HSEsol run on trigonal Sc3Pd2NiSn3 in P31m, Sb substituting for Sn, 1 out of 9 finished: density of states within about 0.4 eV of the Fermi level = 0.273 states/eV per atom
LAK run on cubic NbO (niobium monoxide) in Pm-3m finished: density of states within about 0.4 eV of the Fermi level = 0.349 states/eV per atom
r2SCAN+SOC run on hexagonal Sr5As3 in P6_3/mcm, Ca substituting for Sr (3-fold site), 1 out of 20 finished: density of states within about 0.4 eV of the Fermi level = 0.245 states/eV per atom
r²SCAN run on orthorhombic Ti2TaSi6 in C222, Hf substituting for Ta, 1 out of 4 finished: density of states within about 0.4 eV of the Fermi level = 0.315 states/eV per atom
r²SCAN run on tetragonal BaTiRhP2 in I-4m2, neutral Ti vacancy, 25-site supercell finished: density of states within about 0.4 eV of the Fermi level = 0.544 states/eV per atom
r2SCAN+rVV10 run on fluorite-type PtIn2, Na substituting for Pt, 1 out of 8 finished: density of states within about 0.4 eV of the Fermi level = 0.378 states/eV per atom
HSE06 run on orthorhombic Ca5Cu2Cd in Fmmm, Al substituting for Cd, 1 out of 4 finished: density of states within about 0.4 eV of the Fermi level = 0.551 states/eV per atom
sX-LDA run on tetragonal RhPtAl2 in P4/mmm finished: density of states within about 0.4 eV of the Fermi level = 0.249 states/eV per atom